Simulation summary

Within r²SCAN, AuMg2Y (space group Cmcm) is found to have a plasma frequency of 4.05 eV, a rms Fermi velocity of 4.90 ×10⁵ m/s, a resistivity times mean free path of 16.3 ×10⁻¹⁶ Ω m², a lowest plasma frequency of 3.56 eV, a highest plasma frequency of 4.85 eV and a resistivity times mean free path along best axis of 11.9 ×10⁻¹⁶ Ω m².
Within r²SCAN+rVV10, Bi2Ge3S6 (space group R3m) is found to have a plasma frequency of 1.34 eV, a rms Fermi velocity of 3.13 ×10⁵ m/s, a resistivity times mean free path of 85.9 ×10⁻¹⁶ Ω m², a lowest plasma frequency of 0.57 eV, a highest plasma frequency of 1.60 eV and a resistivity times mean free path along best axis of 61.1 ×10⁻¹⁶ Ω m².